DFT results

Within PBE0-D3(BJ)//ωB97X-D3(BJ), the reaction TiH2Cl(g) + e⁻ → TiHCl⁺(g) + H⁻(g) + e⁻ (remark: not checked against measurements) is found to have a thermochemical reaction threshold ΔE(0 K) of 9.61 eV.
the aqueous conversion of [TaOF3(OH)(H2O)]⁻ (distorted octahedral, singlet) to [TaF3(OH)3]⁻ (octahedral, singlet) (balanced by liquid water) was studied in ωB97M-V/SMD//B3LYP-D4 with no outer waters (remark: not checked against measurements), where its ΔG°(25 °C) equals -3.8 kJ/mol.
An O atom (bonded to 1 In and 3 Zn at 1.95 to 2.36 Å) in In-Zn-O in the amorphous phase (In:Zn at. ratio 1:1) (non-defective cell, melt-quench realization 1) was studied in r2SCAN (remark: such values missed their lab check; a learned potential made the glass), where its C_Q(¹⁷O) equals -1.49 MHz and its electric-field-gradient (EFG) asymmetry η equals 0.44.
A H interstitial defect complexed with a Mg substitutional on Al in sapphire (aluminum oxide) (lowest formation energy configuration for each q) was studied in HSE06 (remark: the supercell may bias an open shell's anisotropy; not checked against measurements), where its lowest principal value of the force dipole tensor at defect charge q = +2, Fermi level at the top of the valence band (positive when it dilates the crystal) equals 10.0 eV, its middle principal elastic dipole moment at charge +2, Fermi level at VBM (sign convention: positive expands the crystal) equals 12.0 eV and its largest principal value of the elastic dipole tensor in charge state +2 with the Fermi level at the VBM (positive for lattice expansion) equals 25.8 eV.
Within scalar-relativistic r2SCAN, a pair of neutral Nb and La atoms in vacuum (most stable electronic state found within the spin-unrestricted approach) is found to have a ⟨S²⟩ value at R = 0.8 Å of 0.00, a ⟨S²⟩ value at R = 0.9 Å of 0.00, a ⟨S²⟩ value at R = 1 Å of 0.00, a ⟨S²⟩ value at R = 1.1 Å of 0.00, a ⟨S²⟩ value at R = 1.2 Å of 2.01 and a ⟨S²⟩ value at R = 1.3 Å of 2.01.
Within PBEsol, the hcp Ru(0001) / 7 atomic planes of Ta-terminated WC-type TaN(0001) / hcp Ru(0001) junction (listed from the bottom up, matched at 16:13:16 surface cells, strained by up to 1.4%, each crystal's close-packed rows turned from the last one's by 14° then 14°) (remark: the same calculation in r2SCAN missed its lab check; an idealized interface) is found to have a work of adhesion W_ad of the interface between TaN and the top Ru layer of 5.75 J/m2.
A C vacancy defect in 4H-silicon carbide (4H polytype, charge -1, spin 1/2, on the quasi-cubic site of C, about Cs symmetry, nucleus: Si with 3 C at 1.95 to 2.07 Å and 1 Si at 2.55 Å, 2.77 Å from the atom with the most spin) was studied in HSE06 (remark: rough, as it's sensitive to the k-mesh; the isotropic part lacks core polarization), where its ²⁹Si isotropic hf coupling (A_xx + A_yy + A_zz)/3 equals 16.8 MHz and its anisotropic HF interaction constant b for ²⁹Si (defined by A∥ = a + 2b) equals -3.49 MHz.
An O atom (bonded to 1 In and 2 Ga; 2.84 Å from the defect) at an O vacancy holding two H (charge +2; as one H on metal and a hydroxyl; the missing O was bonded to 2 In, 1 Ga and 1 Zn; nearest metals Ga at 1.8 Å, In at 2.2 Å, Zn at 2.5 Å, In at 2.5 Å and In at 3.6 Å) in amorphous oxide with a metal composition of In:Ga:Zn = 2:3:1 was studied in r2SCAN (remark: not checked against measurements; a learned potential made the glass; without the cell's charged background, about 0.2 eV higher per unit of positive charge; with the core hole its sign may differ), where its ΔE_B(O 1s, initial state) with respect to the pristine-film O average equals 0.38 eV and its O 1s BE shift (initial state only, same atom, defective minus pristine) equals 0.19 eV.
An O atom (bonded to 3 Ga; 2.49 Å from the defect) at an O vacancy holding two H (charge +2; as one H on metal and a hydroxyl; the missing O was bonded to 1 In and 2 Ga; nearest metals Ga at 1.6 Å, Ga at 2.0 Å, In at 2.6 Å, Ga at 3.2 Å and Ga at 3.3 Å) in amorphous oxide with a metal composition of In:Ga:Zn = 1:4:1 was studied in r2SCAN (remark: not checked against measurements; a learned potential made the glass; without the cell's charged background, about 0.2 eV higher per unit of positive charge; with the core hole its sign may differ), where its ΔE_B(O 1s, initial state) with respect to the pristine-film O average equals 0.54 eV and its O 1s BE shift (initial state only, same atom, defective minus pristine) equals 0.00 eV.
Within r2SCAN, a C substitutional on O complexed with a C substitutional on O in bixbyite indium(III) oxide (charge +4, C1 symmetry, local vibrational mode: the 2nd highest of 6 found about its light atoms) (remark: further local modes may be missing) is found to have a kinetic energy distribution (KED) fraction of the mode for the defect C nearest O of 0.71, a mode kinetic energy fraction on O at 1.34 Å from the defect C atom (higher value of 2 such neighbors) of 0.14, a kinetic energy distribution (KED) fraction for the more weakly contributing of 2 O atoms located 1.34 Å from the defect C of 0.12 and an angle of the vibration direction to a ⟨110⟩ axis for the defect's carbon atom nearest to oxygen of 0 °.
Within scalar-relativistic CCSD(T), a pair of neutral Ca and Ga atoms in vacuum (ΔE = E_pair − ΣE_atom, lowest electronic state identified) (remark: not checked against measurements) is found to have an E_int at R = 1.1 Å of 67.10 eV, an E_int at R = 1.2 Å of 45.46 eV, an E_int at R = 1.3 Å of 31.25 eV, an E_int at R = 1.4 Å of 21.91 eV, an E_int at R = 1.5 Å of 15.69 eV and an E_int at R = 1.6 Å of 11.37 eV.
IrF3 adsorbed on the Ir (111) facet was studied in rev-vdW-DF2, where its shortest Ir_ads–Ir_surf distance equals 2.47 angstrom, its d(F_ads–Ir_surf), shortest equals 2.18 angstrom and its longest Ir-F bond length in the adsorbate equals 2.02 angstrom.
Within r2SCAN, a Ga atom (bonded to 4 O at 1.82 to 1.93 Å) in amorphous In-Ga-Zn oxide (In:Ga:Zn = 3:1:2) (defect-free, quenched sample 5) (remark: such values missed their lab check; a learned potential made the glass; the sign means little, as η is near 1) is found to have a ⁷¹Ga quadrupole coupling constant (C_Q) of 16.0 MHz and an electric-field-gradient (EFG) asymmetry η of 0.96.
Within r2SCAN + Landauer transport, Al substituting for Ti at the (113) twin boundary in C54 TiSi2 (1.4 solute atoms per nm², with a the shortest axis and c the longest) (remark: this method missed its lab check on pure metals' clean boundaries; may not be converged) is found to have an added area-specific resistance vs. the undoped boundary of 0.24 fΩ m², a specific resistance of 1.92 fΩ m², a mean probability of electron backscattering at the interface of 53.5 % and a G/A (Landauer) of 0.2793 ×10¹⁵ S/m².
The reaction BuNH2 → C4H10N* + H* (by N-H scission, opening one of the surface's Si-O bonds; BuNH2 = butylamine) on methylated amorphous SiO2 as a model for SiOCH, with 2.8 Si–CH3 nm⁻² and 1.4 OH nm⁻² (A = 1.45 nm², P = 10 Pa) was studied in transition-state theory on r2SCAN+rVV10 (remark: this method missed its lab check on sticking probabilities; a lower path may exist; one patch of a glass that a learned potential made; the product can fall back, so it assumes a further step that takes 1 s; the slab may have a lower form; with estimated vibrations), where its log10 of the site-normalized net reaction rate in s⁻¹ at 150 °C, with competing channels neglected equals -9.2, its log10 of the site-normalized net reaction rate in s⁻¹ at 250 °C, with competing channels neglected equals -10.0, its log10 of the site-normalized net reaction rate in s⁻¹ at 350 °C, with competing channels neglected equals -10.7 and its log10 of the site-normalized net reaction rate in s⁻¹ at 450 °C, with competing channels neglected equals -11.2.
Within r2SCAN+rVV10, AlN, layered hexagonal, buckling suppressed by constraint, In dopant on 33.3% of cation sites (Al32In16N48 SQS supercell, one configuration, coherent with wurtzite (0001) at -1% biaxial strain) is found to have a mean Bader net atomic charge on aluminum of 2.50 e, a mean Bader net atomic charge on indium of 1.61 e and a mean Bader net atomic charge on nitrogen of -2.20 e.
Within ωB97M-V//ωB97X-D3(BJ), the gas-phase dissociative ionization e⁻ + Si(NHMe) → Si⁺ + NHMe + 2 e⁻ (remark: not checked against measurements) is found to have a thermochemical reaction threshold ΔE(0 K) of 12.08 eV.
Within r2SCAN, F-doped Σ3 (111)[1-10] symmetric tilt grain boundary in bcc W (preferred segregation site, areal solute density 1/0.70 nm⁻²) is found to have a shortest F–W interatomic distance involving the solute of 2.25 angstrom, a Bader charge of solute F of -0.82 e and a volume of the Voronoi polyhedron around the F solute of 12.7 Å^3.
Within r2SCAN-D4/SMD//B3LYP-D4, the aqueous cleavage of the Ge-H bond of GeH(GeH3)F-H (a cluster model of germanium) by water (3 further explicit waters, in pure water, an alternative to the lowest path found, direct path with no adduct) (remark: this method missed its lab check; ωB97M-V's barriers for Ge and SiGe are far above those from measured etch rates) is found to have a Δ‡G at 25 °C (greatest increase from the reactants or any preceding local minimum) of 121.0 kJ/mol.
Within a mean-field microkinetic model on RPBE//rev-vdW-DF2 (worse than guessing on published processes), thermal ALD of RhSi on Si-terminated MnP-type RhSi(011) (axes b < a < c) from [RhCl(PF3)2]2, then SiH4, then H2 (doses: 10 Pa for 2 s then 100 Pa for 10 s then 100 Pa for 10 s, with 5 s purges) (remark: this model missed its lab check; growth from the precursor alone may be false; some by-products' volatility is assumed; saturation is unsure, as dense layers rebuild the surface; self-limited growth) is found to have a net growth per cycle (GPC) of Rh at 300 °C of 1.2 atoms/nm² and a net growth per cycle (GPC) of Si at 300 °C of 1.5 atoms/nm².
Within HSE06, Al2Ca3Si2 [Immm, orthorhombic] (r2SCAN-relaxed structure, a < b < c) is found to have an areal ballistic conductance for transport normal to the (111) plane of 0.252 ×10¹⁵ S/m².
Within HSE06-D3(BJ)//r2SCAN+rVV10, the reaction O-H* + MoO2Cl2 → O-MoO2Cl* + HCl at a full inhibitor layer of butylphosphonic acid (bound by BuPO3H2 + OH* → PC4H10O3* + H2O; 3.3 per nm²), less one molecule per cell, on amorphous HfO2 with 6.7 OH per nm² (1.19 nm² cell) (remark: not checked against measurements; one patch of a glass that a learned potential made) is found to have a transition-state energy referenced to the reactants at infinite separation of -0.32 eV, an E_a from the adsorbed state of 0.94 eV, a ΔE‡ shift of the TS level by the inhibitor (inhibited − uninhibited, best site on each) of 0.83 eV, a reaction energy to the adsorbed products, relative to the separated reactants of -0.66 eV and a reaction energy to the fully separated products, referenced to the separated reactants of -0.63 eV.
Within r2SCAN+rVV10, anatase-phase TiO2 in which 2 La and 1 W replace Ti atoms in a cell of 8 formula units (relaxed to zero stress, lowest-energy configuration sampled) (remark: this method missed its lab check; the rutile cell is partly reconstructed; the anatase cell is probably only metastable; the anatase cell is partly reconstructed; these methods wrongly put other TiO2 phases below rutile) is found to have a total-energy difference (this phase minus rutile) of -116.9 meV per formula unit.
Within optB88-vdW//rev-vdW-DF2, the surface step RhCl(CO)2* + Al* → Rh(CO)2* + AlCl* on the (111) face of rhodium (remark: this method puts whole depositions too far uphill) is found to have a reaction energy relative to isolated adsorbed species, without coadsorbate interactions of -0.75 eV.
An In atom (bonded to 5 O; 3.92 Å from the defect) at an O vacancy holding one H (charge -1; as H on metal; the missing O was bonded to 1 In, 1 Ga and 1 Zn; nearest metals In at 2.0 Å, Zn at 2.0 Å, Ga at 2.0 Å, Ga at 3.0 Å and Zn at 3.7 Å) in amorphous InGaZnO4 with a low mass density of 4.75 g cm⁻³ was studied in LAK on r2SCAN geometries (remark: such values missed their lab check, which had only other elements; a learned potential made the glass; it may ionize in a larger cell; metals trap two of the electrons, and in HSE06 such forms are almost never as stable as charge +1), where its ¹¹⁵In C_Q equals 302 MHz.
AlN(10-10), initially unterminated, after 3.2 N/nm² were exchanged for 3 Cl each (cell area 0.93 nm²) was studied in HSE06//r2SCAN+rVV10, where its E_vac(modified) − E_vac(unmodified), each relative to the potential deep in the slab equals 1.96 eV.
Within HSE06 on r2SCAN geometries, Al_i in a-C:H with 36 at.% H (energetically preferred site of each cell, arithmetic mean over cells) (remark: not checked against measurements; the glass is a bond-switching model; an electronic state is unsure; charge or spin leaves the guest in some cells) is found to have an ε(+1/0) − E_v of 0.92 eV.
The reaction Cl* + H* → HCl(g) (recombinative desorption) at an adatom and the nearest rest atom (Si-Cl and Ge-H) on otherwise clean adatom-reconstructed Si(111)-2×2 surface (surface supercell of 1.54 nm²) was studied in transition-state theory on r2SCAN+rVV10 (remark: this method missed its lab check on barriers; the products lie above the transition state), where its lg(k/s⁻¹) at 400 °C equals -0.6, its lg(k/s⁻¹) at 600 °C equals 2.7, its lg(k/s⁻¹) at 800 °C equals 4.7 and its lg(k/s⁻¹) at 1000 °C equals 6.1.
Within r2SCAN-D4//ωB97X-D3(BJ), the gas-phase dissociative ionization e⁻ + Ir(hfac)(CO)2 → Ir(CO)2⁺ + hfac + 2 e⁻ (hfac: hexafluoroacetylacetonato) (remark: not checked against measurements; a ground state's spin is unsure) is found to have a thermochemical reaction threshold ΔE(0 K) of 13.37 eV.
Within optB88-vdW//rev-vdW-DF2, *CHCCH → *CHC + *CH on the Si-terminated (10-12) facet of TaSi2 (remark: not checked against measurements; the surface itself rearranges) is found to have a reaction energy relative to isolated adsorbed species, without coadsorbate interactions of -0.24 eV.
Within ωB97M-V//ωB97X-D3(BJ), removal of one neutral chlorine atom from SbCl2I⁺ in vacuum to leave SbClI⁺ (remark: not checked against measurements) is found to have a ΔE_diss(0 K) of 1.79 eV.
oxygen-vacancy–fluorine complex near the interface of an amorphous Al2O3 film on amorphous InGaZnO4 (2.0 Å from interface 2 on the amorphous Al2O3 side) was studied in r2SCAN (remark: one site in one model; a lower structure may be missing; not checked against measurements), where its E_bind (> 0 if bound) relative to interstitial F 4.2 Å into amorphous Al2O3, E_F at VBM (a-InGaZnO4) equals 1.58 eV, its fluorine binding energy with respect to interstitial F 4.2 Å into amorphous Al2O3 (positive = bound), Fermi level in the middle of the amorphous InGaZnO4 band gap equals 1.58 eV and its F binding energy relative to interstitial F 4.2 Å into a-Al2O3, positive if bound, E_F at the CBM of a-InGaZnO4 equals 1.58 eV.